Calculations on Au (single atom) / free-standing pristine 1L 1T-PtS2 with HSE06+rVV10 on r²SCAN+rVV10 geometries (remark: the same calculation in r2SCAN+rVV10 missed its lab check) yield a binding energy at the most stable site, relative to the free atom (positive = bound) of 1.15 eV and an energy of the transition state for crossing the sheet, with the free atom as zero of 1.81 eV.

With r²SCAN+rVV10, we obtain for one Ca atom on free-standing graphene with a divacancy whose 4 rim atoms are replaced by N (remark: this method missed its lab check) a binding energy at the most stable site, relative to the free atom (positive = bound) of 6.60 eV, an energy of the transition state for crossing the sheet, with the free atom as zero of -4.46 eV, an energy change on moving one Ca atom from the bulk to its most stable site of -4.37 eV, a relative energy of the pass-through transition state (zero: Ca atom in its bulk) of -2.22 eV, a lowest-energy-site energy with respect to an adatom on the pristine monolayer of -5.41 eV and an energy change from an adatom on the pristine sheet to the transition state for crossing the sheet of -3.26 eV.

With RPBE on rescaled r²SCAN geometries, we obtain for the substitutional-interstitial Ta-C pair (Ta on the Cu site) in Cu (space group Fm-3m) (108-site supercell, pair separation 4.10 Å, 1 common host neighbor, C coordinated by 6 Cu) (remark: not checked against measurements) a binding energy Eb (positive values indicate an attractive interaction) of 0.020 eV.

Calculations on the substitutional-interstitial Ti-B pair (Ti on the Al site) in Al (space group Fm-3m) (periodic simulation cell of 108 sites) with RPBE on rescaled r²SCAN geometries (remark: not checked against measurements; takes r2SCAN's k-mesh correction, which is too large for this functional; the interaction reaches far, so further shells and periodic images may matter) yield a binding energy of the lowest-energy configuration found (positive = attractive) of 0.231 eV.

With rev-vdW-DF2 on r²SCAN+rVV10 geometries, we obtain for one bismuth adatom on unsupported graphene with a 555–777 reconstructed divacancy (remark: the same calculation in r2SCAN+rVV10 missed its lab check) a binding energy at the most stable site, relative to the free atom (positive = bound) of 0.84 eV, an energy of the transition state for crossing the sheet, with the free atom as zero of 7.46 eV, a lowest-energy-site energy with respect to an adatom on the pristine monolayer of -0.65 eV and an energy change from an adatom on the pristine sheet to the transition state for crossing the sheet of 7.64 eV.

With DFT-r2SCAN, we obtain for a pair of C atoms occupying interstitial sites in Mo (space group Im-3m) (108-site supercell, pair separation 3.67 Å, 1 common host neighbor, each C coordinated by 6 Mo) (remark: not checked against measurements; the interaction reaches far, so further shells and periodic images may matter) a binding energy Eb (positive values indicate an attractive interaction) of 0.298 eV.

Calculations on one Cs atom on free-standing monolayer 1H-WSe2 with one W vacancy with HSE06+rVV10 on r²SCAN+rVV10 geometries (remark: the same calculation in r2SCAN+rVV10 missed its lab check) yield a binding energy at the most stable site, relative to the free atom (positive = bound) of 3.23 eV, an energy of the transition state for crossing the sheet, with the free atom as zero of 1.28 eV, a lowest-energy-site energy with respect to an adatom on the pristine monolayer of -1.81 eV and an energy change from an adatom on the pristine sheet to the transition state for crossing the sheet of 2.70 eV.

Calculations on one Li atom on free-standing monolayer 1H-MoSe2 with two Se vacancies, one in each face and as close as they can be with RPBE on r²SCAN+rVV10 geometries (remark: the same calculation in r2SCAN+rVV10 missed its lab check) yield a binding energy at the most stable site, relative to the free atom (positive = bound) of 2.01 eV, an energy of the transition state for crossing the sheet, with the free atom as zero of 1.91 eV, a lowest-energy-site energy with respect to an adatom on the pristine monolayer of -0.93 eV and an energy change from an adatom on the pristine sheet to the transition state for crossing the sheet of 2.99 eV.

With RPBE on r²SCAN+rVV10 geometries, we obtain for one Ti atom on free-standing pristine monolayer 1H-MoS2, at 2% biaxial tension (remark: the same calculation in r2SCAN+rVV10 missed its lab check) a binding energy at the most stable site, relative to the free atom (positive = bound) of 2.11 eV and an energy of the transition state for crossing the sheet, with the free atom as zero of -0.95 eV.

With rev-vdW-DF2 on r²SCAN+rVV10 geometries, we obtain for one Cr atom on a substrate-free 1H-WS2 single layer with an isolated S vacancy in the upper atomic plane of S (remark: the same calculation in r2SCAN+rVV10 missed its lab check) a binding energy at the most stable site, relative to the free atom (positive = bound) of 2.70 eV, an energy of the transition state for crossing the sheet, with the free atom as zero of 1.04 eV, a lowest-energy-site energy with respect to an adatom on the pristine monolayer of -1.63 eV and an energy change from an adatom on the pristine sheet to the transition state for crossing the sheet of 2.11 eV.

With rev-vdW-DF2 on r²SCAN+rVV10 geometries, we obtain for an isolated Ir atom on suspended defect-free single-layer h-BN, strained 2% biaxially in tension (remark: the same calculation in r2SCAN+rVV10 missed its lab check) a binding energy at the most stable site, relative to the free atom (positive = bound) of 1.11 eV and an energy of the transition state for crossing the sheet, with the free atom as zero of 2.86 eV.

Calculations on one indium atom on an unsupported, defect-free monolayer of GaS with rev-vdW-DF2 on r²SCAN+rVV10 geometries (remark: the same calculation in r2SCAN+rVV10 missed its lab check) yield a binding energy at the most stable site, relative to the free atom (positive = bound) of 0.93 eV and an energy of the transition state for crossing the sheet, with the free atom as zero of 2.37 eV.

With RPBE on r²SCAN+rVV10 geometries, we obtain for one Co atom on a free-standing octahedral (1T) PtSe2 monolayer missing one Se atom from the upper face and a nearest Se atom from the lower face (remark: the same calculation in r2SCAN+rVV10 missed its lab check) a binding energy at the most stable site, relative to the free atom (positive = bound) of 3.40 eV, an energy of the transition state for crossing the sheet, with the free atom as zero of -2.75 eV, a lowest-energy-site energy with respect to an adatom on the pristine monolayer of -1.71 eV and an energy change from an adatom on the pristine sheet to the transition state for crossing the sheet of -1.06 eV.

With r²SCAN+rVV10, we obtain for 1T-PtSe2 monolayer, free-standing, with one top-side Se point vacancy and one W atom (remark: this method missed its lab check; a lower state that displaces an atom of the sheet isn't counted) a binding energy at the most stable site, relative to the free atom (positive = bound) of 5.86 eV and an energy change on moving one W atom from the bulk to its most stable site of 2.50 eV.

With HSE06+rVV10 on r²SCAN+rVV10 geometries, we obtain for one Ir atom on free-standing pristine monolayer 1H-MoS2, at 6% biaxial tension (remark: the same calculation in r2SCAN+rVV10 missed its lab check) a binding energy at the most stable site, relative to the free atom (positive = bound) of 5.74 eV and an energy of the transition state for crossing the sheet, with the free atom as zero of -4.06 eV.

With PBEsol on rescaled r²SCAN geometries, we obtain for the In-Rh pair (In on Ag's site and Rh on Ag's site) in Ag (space group Fm-3m) (108-site supercell, 5.05 Å apart, on lattice sites 5.03 Å apart, sharing 2 host neighbours) (remark: the same calculation in r2SCAN missed its lab check on indium's pairs in Cu and Ag; may not be converged with the k-mesh) a binding energy Eb (positive values indicate an attractive interaction) of 0.006 eV.